First-principles data

formula & case & theory & remark & result \\
\hline
single Li atom on freestanding 1T-SnS$_{2}$ monolayer with two S vacancies at nearest sites on opposite faces & adatom at its adsorption site, supercell with 46 sheet atoms & HSE06+rVV10 on r2SCAN+rVV10 geometries & - & HOMO energy referenced to vacuum at the atom-bearing face -5.17 eV; LUMO energy relative to the vacuum level on the atom's side -4.53 eV \\
H$_{2}$O on the (101) face of low-cristobalite SiO$_{2}$ bearing 4.9 single silanol groups per nm² & undissociated, 0.61 molecules/nm² & RPA@PBEsol//r2SCAN+rVV10 & the same calculation in CCSD(T)-corrected RPA+rSE missed its lab check & energy of adsorption, negative when adsorption is favorable -0.60 eV \\
gaseous SiBr(NMe2)2 & name: bromobis(dimethylamido)silicon & binary-encounter-Bethe (BEB) theory on Hartree-Fock orbitals with an ωB97M-V threshold & not checked against measurements & total EI cross section (50 eV) 21.0 Å²; total EI cross section (70 eV) 22.1 Å²; total EI cross section (100 eV) 21.3 Å²; total EI cross section (200 eV) 16.7 Å²; total EI cross section (500 eV) 9.68 Å²; total EI cross section (1000 eV) 5.83 Å² \\
Al(N(CH3)2)Br2 adsorbed on Al-terminated γ-TiAl(110) & - & r2SCAN+rVV10//rev-vdW-DF2 & the same calculation in rev-vdW-DF2 missed its lab check; the slab's lower magnetic state isn't used & E$_{ad}$ (negative = bound) -2.67 eV; energy of formation from Al(s), HBr(g), CH$_{4}$(g), NH$_{3}$(g) and H$_{2}$(g) -3.05 eV \\
Ca + Tc system (two neutral atoms in free space) & lowest potential curve found, separated-atom asymptote set to zero & scalar-relativistic MP2 & not checked against measurements & energy relative to the separated atoms at R = 1.3 Å 27.70 eV; energy relative to the separated atoms at R = 2.2 Å 0.303 eV \\
romarchite (SnO) & Rh incorporated on the Sn sublattice & DD-RSH-CAM & - & d$_{min}$(Rh–O), q = 0 1.97 Å; magnitude of the Rh displacement from its lattice site for defect charge 0 0.77 Å; d$_{min}$(Rh–O), q = -1 2.05 Å; magnitude of the Rh displacement from its lattice site for defect charge -1 0.90 Å \\
F-substituted α-Al$_{2}$O$_{3}$(0001) (initially bare, 10.2 O replaced per nm², 2 F per replaced O) & in-plane supercell area: 1.37 nm2 & r2SCAN+rVV10 & a rebuilt layer, which a real surface needn't reach & highest occupied state of the slab's upper half relative to the vacuum level -9.16 eV; LUMO energy of the top half of the slab with respect to the vacuum level -2.38 eV \\
gaseous AsFCl2 & name: dichlorofluoroarsine & ωB97M-V//ωB97X-D3(BJ) & - & Cl 3p character of the vertically ionized orbital 55 %; As 4p character of the vertically ionized orbital 20 %; As 4s character of the vertically ionized orbital 16 %; F 2p character of the vertically ionized orbital 7 %; r$_{rms}$ (ionized orbital, vertical ionization) 2.0 Å \\
vapor-phase elimination of atomic Cl from SnCl$_{3}$Br to give SnCl$_{2}$Br & - & CCSD(T)//ωB97X-D3(BJ) & not checked against measurements & BDE(0 K) 3.56 eV \\
the gas-phase reaction ZnMe(OiPr) → Zn(OiPr) + Me & - & PBE0-D3(BJ) & - & Zn-L bond length in the reactant (L = leaving ligand, bound through C) 1.905 Å; total Mayer-Wiberg bond order to the leaving ligand 0.67; relaxed force constant of the cleaved bond, before cleavage 244 N/m; net Bader charge on the leaving group in the reactant -0.34 e; unrelaxed electronic dissociation energy 355 kJ mol⁻¹ \\
O-terminated TiN(111) (1 ML of O on the sites of the next N layer, with H on one third of the O atoms) & surface O atom (bonded to 3 Ti, and to Hf of the adsorbate; 0.2 Å above the adsorbate-free surface's top heavy atom) beside intact adsorbed HfI4, θ = 1.08 nm⁻² & RPBE ΔSCF on r2SCAN+rVV10 geometries & its lab check passed, but had no case like this; an idealized termination & O 1s core-electron binding energy (CEBE) from E$_{F}$ on a scale anchored to one measured line 531.19 eV \\
V_O in amorphous In-Ga-Zn-O (In:Ga:Zn = 3:1:1 at. ratio) & mean over 5 sites with 3 In around the O site, Fermi level at the conduction band minimum, against ½O2 & DFT-HSE06 & a learned potential made the glass; not checked against measurements & formation energy at charge +2 2.67 eV \\